We ran r²SCAN on Ni at the bcc Mo Σ5 (210)[001] symmetric tilt GB (Γ = 1/0.89 atoms/nm²) (remark: not checked against measurements) and found that its FS segregation energy with the solute in its most stable site on either fracture surface, substitutional site in bulk Mo as zero (negative = bound) is -1.64 eV.